Calculated properties

[NbOF<sub>3</sub>(H<sub>2</sub>O)<sub>2</sub>](aq) (six-coordinate octahedral, total spin 0) was studied in B3LYP-D4/C-PCM with 12 explicit outer waters, where its Nb–F bond length (avg.) equals 1.932 Å, its average Nb–O(oxo) bond length equals 1.737 Å, its Nb–water bond distance (avg.) equals 2.250 Å, its H-bond count with outer waters (solute as donor) equals 4 and its n<sub>HB</sub> accepted from outer-shell waters equals 3.